First-principles data

According to DFT (r2SCAN), zinc-blende Sn$_{0.5}$Ge$_{0.5}$ has a relative total energy (P2/c phase taken as zero) of -243.4 meV per atom.

According to WC, M'-YTaO$_4$ (space group P2/c, No. 13) (started as Pc) has a relative total energy (P2/c phase taken as zero) of 0.00 meV per atom.